First-principles data

compound, space group, case, theory, remark, result
amorphous InGaZnO₄ quenched at 3 K/ps, -, "O atom (bonded to 1 In, 1 Ga and 1 Zn; 2.93 Å from the defect) at interstitial H (charge +1; as a hydroxyl; nearest metals Ga at 2.5 Å, Ga at 2.5 Å, In at 2.7 Å, In at 2.7 Å and In at 3.0 Å)", r2SCAN, "not checked against measurements; a learned potential made the glass; without the cell's charged background, about 0.2 eV higher per unit of positive charge; with the core hole its sign may differ", initial-state O 1s binding-energy shift (relative to its element's mean in the defect-free film) 0.12 eV; initial-state O 1s binding-energy shift (relative to the same atom without the defect) 0.18 eV
"OsCp2 adsorbed on hydroxylated α-Al2O3(0001), with 15.3 bridging OH per nm²", -, "coverage 0.73 per nm², intact", rev-vdW-DF2//r2SCAN+rVV10, not checked against measurements, adsorption energy (negative if bound) -0.72 eV
isolated Si⁰–Y⁰ atom pair, -, "lowest-energy electronic solution found, vs. two non-interacting atoms", scalar-relativistic Hartree-Fock, not checked against measurements, interaction energy (1.8 Å apart) 4.659 eV; interaction energy (2 Å apart) 1.856 eV; interaction energy (2.2 Å apart) 0.087 eV
reaction Ni(CH3CH(CH2)CH3)Cl* → Ni(CH3C(CH2)CH3)Cl* + H* on Al/Ni-terminated NiAl(110), -, -, rev-vdW-DF2, this method puts whole depositions too far uphill, reaction energy (each species adsorbed separately) -0.34 eV
the gas-phase reaction AlMe3(NCMe) → AlMe3 + MeCN, -, NCMe: acetonitrile, a collision-limit estimate on ωB97M(2)//PBE0-D3(BJ), not checked against measurements, log10 of an upper bound on the high-pressure rate constant in s⁻¹ (200 °C) 10.0; log10 of an upper bound on the high-pressure rate constant in s⁻¹ (300 °C) 11.3; log10 of an upper bound on the high-pressure rate constant in s⁻¹ (400 °C) 12.2
6-atom Ag cluster on the clean buckled-dimer Ge(100)-p(2×2) surface, -, "putative global minimum, unreacted with the surface", rev-vdW-DF2, the same calculation in r2SCAN+rVV10 missed its lab check; may include a change of the surface itself; an atom lies within the surface, energy to detach one atom as an isolated adatom 0.49 eV
gaseous AsI2, -, name: arsenic diiodide, CCSD(T)//ωB97X-D3(BJ), "not checked against measurements; probably a little low, as the bonds to iodine come out too short", vertical electron affinity 1.92 eV
gas-phase ligand-exchange reaction TaCl₅ + SiH(CH₃)₃ → TaHCl₄ + SiCl(CH₃)₃, -, -, ωB97M-V//ωB97X-D3(BJ), -, Eckart tunneling factor at the highest transition state (100 °C) 1; Eckart tunneling factor at the highest transition state (200 °C) 1; Eckart tunneling factor at the highest transition state (300 °C) 1; Eckart tunneling factor at the highest transition state (400 °C) 1
cyclo[CH(SiI₃)CHCHCHCH]_ads → cyclo[CH(SiI₂)CHCHCHCH]_ads + I_ads at the Co/Si-terminated CoSi(100) surface, -, -, harmonic transition-state theory on optB88-vdW//rev-vdW-DF2, "the same calculation in rev-vdW-DF2 missed its lab check on barriers; a bond is so stretched that an adsorbate may be little more than its pieces; the barrier may be too low, as DFT didn't follow the whole path", "log10 of the backward rate constant in s⁻¹ (300 °C, per site at unit coverages) -3.8"
beta-Si3N4, P63/m, "Mg on Si's site next to O on N's site, in its lowest form at each charge", DD-r2SCAN, the supercell may bias an open shell's anisotropy; not checked against measurements, lowest principal value of the elastic dipole (positive if it expands the crystal) (charge 0) 10.9 eV; middle principal value of the elastic dipole (positive if it expands the crystal) (charge 0) 12.6 eV; highest principal value of the elastic dipole (positive if it expands the crystal) (charge 0) 15.2 eV
Ru(0001) (clean surface), -, "Cl atom (bonded to 3 Ru of the surface; one of 2 alike) of the adsorbed product of the step MoO2Cl* → MoO2* + Cl* (earlier: MoO2Cl2 dissociates at its bond to Cl), adsorbate coverage of 0.99 per nm²", r2SCAN ΔSCF on r2SCAN+rVV10 geometries, not checked against measurements; the product may have lower forms, "core-level Cl 2p3/2 binding-energy shift (relative to Cl bonded to Mo in gaseous MoO2Cl2, after adding the adsorbate-free surface's work function) -2.73 eV; initial-state part of the Cl 2p3/2 shift (relative to Cl bonded to Mo in gaseous MoO2Cl2, after adding the adsorbate-free surface's work function) 0.34 eV; final-state (screening) part of the Cl 2p3/2 shift (relative to Cl bonded to Mo in gaseous MoO2Cl2, after adding the adsorbate-free surface's work function) -3.07 eV"
*SiH₂Cl → *SiH₂ + *Cl over Ir(111), -, -, harmonic transition-state theory on rev-vdW-DF2, this method missed its lab check on barriers; further bonds break past the saddle, "log10 of the forward rate constant in s⁻¹ (200 °C) 9.1; log10 of the forward rate constant in s⁻¹ (300 °C) 9.8; log10 of the forward rate constant in s⁻¹ (400 °C) 10.2; log10 of the backward rate constant in s⁻¹ (300 °C, per site at unit coverages) 7.3"
gas-phase ion-pair formation e⁻ + Zr(OMe)3 → Zr(OMe)2⁺ + OCH3⁻ + e⁻, -, -, ωB97M-V//ωB97X-D3(BJ), not checked against measurements, thermochemical threshold energy at 0 K 9.40 eV
OH-terminated amorphous HfO₂ (6.7 OH nm⁻²), -, "MoCl5 adsorbed on a full inhibitor layer of acetylacetone (enol) (bound by Hacac + OH* → C5H7O2* + H2O; 3.3 per nm²), less one molecule per cell,, lateral cell area: 1.19 nm²", transition-state theory on HSE06-D3(BJ)//r2SCAN+rVV10, not checked against measurements; its electronic state is in doubt; one patch of a glass that a learned potential made; with estimated vibrations, Arrhenius activation energy of molecular desorption (400 °C) 0.60 eV; log10 of the rate constant of molecular desorption in s⁻¹ (250 °C) 10.7; log10 of the rate constant of molecular desorption in s⁻¹ (400 °C) 12.0; log10 of the rate constant of molecular desorption in s⁻¹ (550 °C) 12.8
"intralayer W_i in freestanding 1L-WS₂ (2H, biaxial strain ε = +2%)", -, -, dielectric-dependent range-separated hybrid r2SCAN, -, most stable charge with Fermi level in mid gap 0.00 e; highest stable charge 1 e; lowest stable charge 0.00 e
adsorbed SiI₃N(CH₃)₂ on Si-terminated TaSi₂(10-12), -, -, r2SCAN+rVV10//rev-vdW-DF2, the same calculation in rev-vdW-DF2 missed its lab check, "adsorption energy (negative if bound) -0.94 eV; formation energy (against CH4(g), NH3(g), SiH4(g), HI(g) and H2(g)) -1.47 eV"
polar orthorhombic (Pca21) Hf0.5Zr0.5O2 with Mg on 3.12% of the cation sites and compensating vacancies on 1.56% of the O sites, -, "(111) film at +1% biaxial strain, one quasi-random Zr16Hf15MgO63 cell, lowest unconstrained path found for polarization reversal in 32 formula units", PBEsol, not checked against measurements; the saddle is unconfirmed, switching barrier 35.3 meV per formula unit
β-Ga₂O₃, -, "missing Ga atom, charge 0, spin 1/2, on the Ga site with 4 O at a mean 1.84 Å, about C1 symmetry, nucleus: Ga with 4 O at 1.83 to 1.85 Å, 3.98 Å from the atom with the most spin", r2SCAN on HSE06 geometries, this charge is never the stable one; the isotropic part lacks core polarization; in a test radical the isotropic part was over 25% off the all-electron value, isotropic ⁶⁹Ga hyperfine coupling a 4.39 MHz; axial ⁶⁹Ga hyperfine coupling b (A∥ = a + 2b) 1.14 MHz
amorphous SiO₂ with a surface OH density of 4.1 nm⁻², -, "C atom (in a molecule with no bond to the surface; bonded to 2 H, O and C; C-O 1.43 Å, C-C 1.51 Å; one of 2 alike) of intact adsorbed (3-aminopropyl)triethoxysilane, adsorbate coverage of 0.69 per nm²", HSE06 ΔSCF on r2SCAN+rVV10 geometries, "its lab check passed, but had no case like this; one small patch, and a learned potential made the glass; the surface is metastable, as it has a lower form", "core-level C 1s binding energy (from the vacuum level of the adsorbate-free surface, calibrated to one measured line) 292.54 eV"
amorphous indium-gallium oxide (1:5 In:Ga), -, "Ga atom (neighbours O at 1.85, 1.85, 1.88 and 1.90 Å; nearest metal Ga at 3.00 Å; 2.34 Å from the defect) at an O vacancy holding one H (charge 0; as H on metal; the missing O was bonded to 1 In and 3 Ga; nearest metals Ga at 1.9 Å, Ga at 2.1 Å, In at 2.3 Å, Ga at 2.3 Å and In at 3.5 Å)", LAK on r2SCAN geometries, a learned potential made the glass; it may ionize in a larger cell; this form is never the stable one in HSE06, net s spin on the atom (in its PAW sphere) 0.003 electrons; net p spin on the atom (in its PAW sphere) 0.004 electrons; net d spin on the atom (in its PAW sphere) 0.003 electrons
"δ-Ni₂Si(100) (axes b < a < c), Ni-terminated: cyclo[C(CH₂CH₃)(SiI)CHCHCHCH]* → cyclo[C(CH₂CH₃)(Si)CHCHCHCH]* + I*", -, -, optB88-vdW//rev-vdW-DF2, the same calculation in rev-vdW-DF2 missed its lab check; the top lies below the separated reactants or products, activation barrier from the adsorbed reactant -0.01 eV
otherwise hydrogen-covered silicon (001)-(2×1) surface, -, "reaction SiH3Cl(g) → SiH3* + Cl* (dissociative adsorption) at neighbouring atoms of two dimers in one row (bare Si and bare Si), 2.36 nm² slab cell", r2SCAN+rVV10, this method missed its lab check on barriers, activation barrier (from the adsorbed state) 0.23 eV; transition-state energy (relative to the separated reactants) -0.08 eV; reverse barrier 2.46 eV; overall barrier (largest rise from any state to a later one) 0.23 eV
amorphous In-Ga-Zn-O (In:Ga:Zn = 3:1:1), -, "O atom (bonded to 2 In and 2 Zn at 2.06 to 2.17 Å), defect-free, melt-quenched sample 4", LAK on r2SCAN geometries, such values missed their lab check; a learned potential made the glass, quadrupole coupling C_Q of ¹⁷O 3.14 MHz
formation of N(CH₃)₂* and SiBr₃* from SiBr₃N(CH₃)₂* on (10-11)-oriented hexagonal MoSi₂ with a terminating Si layer, -, -, optB88-vdW//rev-vdW-DF2, not checked against measurements; the surface itself rearranges, reaction energy (each species adsorbed separately) -0.55 eV